Sr₃NF₃ [Pm3̄m] / PBEsol / compression modulus 65 GPa
Mo₃Nb₅ [Pmm2] / PET-OMat-S (machine-learned potential) / compression modulus 199 GPa
Zn₄Se₂STe [Cm] / Stillinger-Weber (force field) / compression modulus 80 GPa
ScGa2AlN4 [P2/m] / PET-OMAD-S (machine-learned potential) / compression modulus 215 GPa
Zr3B4 [Immm] / PBEsol / compression modulus 203 GPa
InAsS [P2₁/m] / LDA / compression modulus 67 GPa
Ga₅InSb₆ [P4̄m2] / PBEsol / compression modulus 49 GPa
CaZn2Al2Se6 [P1] / PET-OMAD-S (machine-learned potential) / compression modulus 34 GPa
AlInSe₂ [P1̄] / PBEsol / compression modulus 22 GPa
LiCsS [P6̄m2] / PBEsol / compression modulus 26 GPa
Pb₃GeO₈ [R3̄] / PBEsol / compression modulus 168 GPa
Zn₃Au₂Y [P6/mmm] / SevenNet-l3i5 (machine-learned potential) / compression modulus 98 GPa